Computed values

formula & space group & system & functional & result \\
\hline
TiIrCuGa & F-43m & - & PBEsol+DMFT & maximum long-time d-shell magnetic moment in the paramagnetic phase 0.144 Bohr magnetons; maximum short-time (τ = 0) d-shell moment 1.563 Bohr magnetons; quasiparticle mass enhancement factor m*/m$_{b}$ 1.088 \\
MnAlSi & I4/mmm & - & r2SCAN & density of states within about 0.2 eV of the Fermi energy 0.606 states/eV per atom \\
Pb$_{3}$Ge$_{4}$S$_{3}$Se$_{4}$ & #160 & - & BEEF-vdW & ΔE$_{f}$ -0.4 eV atom⁻¹ \\
AlBNP & #25 & +1.2% uniaxial strain along [001] & OFR2 & density of states within about 0.2 eV of the Fermi energy 0.172 states/eV per atom; ⟨v$_{F}$⟩ 8.051 10⁵ m/s; E$_{strain}$ 0.890 meV per atom; uniaxial normal stress (compression negative) 2.213 GPa \\